DFT results

Calculations on gaseous RuO2 (name: ruthenium dioxide) with ωB97X-D3(BJ) yield a Ru-O distance (center to ligand) of 1.655 Å and a O-Ru-O angle of 154 degrees.

Calculations on the reaction Si(OH)₃-SiH₂OH + OH⁻ (Si-Si cleavage, aqueous, Si cluster model) (3 added explicit waters, c(etchant) = 1 mol/L, along the associative path) with ωB97M-V/SMD//B3LYP-D4 (remark: this method missed its lab check) yield an electronic energy of the reactant complex relative to the separated reactants of -99.9 kJ/mol, an electronic energy of the first transition state relative to the separated reactants (Si-O forms) of -54.6 kJ/mol, an electronic energy of the first intermediate relative to the separated reactants (adduct) of -83.2 kJ/mol, an electronic energy of the second transition state relative to the separated reactants (Si-Si breaks) of -62.3 kJ/mol, an electronic energy of the second intermediate relative to the separated reactants (with the bond broken and a new group on the center) of -96.9 kJ/mol and an electronic energy of the third transition state relative to the separated reactants (H transfer) of -75.9 kJ/mol.

Calculations on gaseous InEt(hmds) (name: (bis(trimethylsilyl)amido)(ethyl)indium) with ωB97M-V//ωB97X-D3(BJ) (remark: not checked against measurements) yield a vertical ionization energy of 6.78 eV, an adiabatic ionization energy of 5.61 eV, a vertical electron affinity of 1.24 eV, an adiabatic electron affinity of 1.90 eV and an anion vertical detachment energy of 2.30 eV.

Calculations on a Zn atom (with a share of the trapped electrons; neighbours O at 1.92, 2.09 and 2.09 Å; nearest metal Zn at 2.32 Å; 2.51 Å from the defect) at interstitial H (charge -1; as a hydroxyl; nearest metals Zn at 2.4 Å, Zn at 2.4 Å, Zn at 2.5 Å, Zn at 2.5 Å and Ga at 2.6 Å) in reduced-density amorphous InGaZnO₄ (ρ = 4.75 g cm⁻³) with LAK on r²SCAN geometries (remark: such values missed their lab check; a learned potential made the glass; it may ionize in a larger cell; metals trap two of the electrons, and in HSE06 such forms are almost never as stable as charge +1) yield a quadrupole coupling C_Q of ⁶⁷Zn of -22.9 MHz and a field-gradient asymmetry η of 0.60.

With r²SCAN+rVV10, we obtain for the band of the rock of CH3 bonded to N (mixed with the rock of CH3 bonded to C; the lower in wavenumber of 2 such; 2 modes per cell) at the reacting site after the step Si-H* + Hf(NEtMe)4 → Si-NEtMe* + HfH(NEtMe)3 on Si(100)-(2×1), with one H on each dimer atom (1.2 nm² cell) (remark: not checked against measurements; this method's intensities are noisy on Si and Ge, and weak ones by twofold or more; the product may have lower forms) an infrared intensity (per cell, field normal to the surface) of 1.7 km/mol.

With ωB97M(2)//PBE0-D3(BJ), we obtain for the gas-phase reaction As(NEt2)3 → As(NEt2)2 + NEt2 (remark: not checked against measurements) a bond dissociation enthalpy at 298 K of 239.3 kJ/mol.

Calculations on the V_Rh–O complex in rhodium monosilicide (space group Pnma) with RPBE on rescaled r²SCAN geometries (remark: not checked against measurements) yield a log10 of the vacancies per host atom needed to trap half of the O (100 °C) of -37.8, a log10 of the vacancies per host atom needed to trap half of the O (400 °C) of -21.0 and a log10 of the vacancies per host atom needed to trap half of the O (800 °C) of -13.2.

With HSE06 (relaxed in HSE06) + transition-state theory with r²SCAN prefactors, we obtain for an O vacancy in amorphous In-Ga-Zn oxide (In:Ga:Zn = 3:2:1) (174-atom sample no. 4) (remark: a learned potential made the glass; not checked against measurements; corrected for the glass's own relaxation; a lower path may be missing) a log10 of the defect's diffusivity in cm²/s (charge +2, at 100 °C) of -22.5, a log10 of the defect's diffusivity in cm²/s (charge +2, at 200 °C) of -18.0, a log10 of the defect's diffusivity in cm²/s (charge +2, at 300 °C) of -15.0 and a log10 of the defect's diffusivity in cm²/s (charge +2, at 400 °C) of -12.9.

With optB88-vdW//rev-vdW-DF2, we obtain for the dissociation of adsorbed RhCl(PF₃) into adsorbed Rh(PF₃) and Cl on Rh(211) (remark: this method puts whole depositions too far uphill) a reaction energy (each species adsorbed separately) of -0.18 eV.

With scalar-relativistic r²SCAN, we obtain for an isolated pair of neutral Ta and Os atoms (lowest electronic state found) a highest occupied orbital energy (1 Å apart) of -3.63 eV, a highest occupied orbital energy (1.1 Å apart) of -3.50 eV, a highest occupied orbital energy (1.2 Å apart) of -3.51 eV, a highest occupied orbital energy (1.3 Å apart) of -3.56 eV, a highest occupied orbital energy (1.4 Å apart) of -3.62 eV and a highest occupied orbital energy (1.5 Å apart) of -3.69 eV.

Calculations on complex of one Si atom on an Ir site and one Ir vacancy in iridium monosilicide (space group Pnma) with RPBE (remark: not checked against measurements; the perfect crystal would probably distort at 0 K; the crystal distorts easily, so it may depend on the cell; may not be converged with the cell's size) yield a binding energy (positive if they attract) (Ir vacancy and Si on Ir's site) of 0.08 eV.

Calculations on CCN(ads) on TaSi₂(101̄2) with Si termination with rev-vdW-DF2 (remark: the surface itself rearranges) yield a shortest bond from adsorbate C to surface Si of 1.86 Å, a shortest bond from adsorbate C to surface Ta of 2.28 Å, a shortest bond from adsorbate N to surface Si of 1.81 Å, a shortest bond from adsorbate N to surface Ta of 2.39 Å, a C-C bond length within the adsorbate of 1.32 Å and a C-N bond length within the adsorbate of 1.26 Å.